DFT results

BeCdSe2 in Cm; r²SCAN; minimum distance from Cd to its nearest neighbors: 2.624 Å; distance from cadmium to the furthest atom in its first coordination sphere: 2.641 Å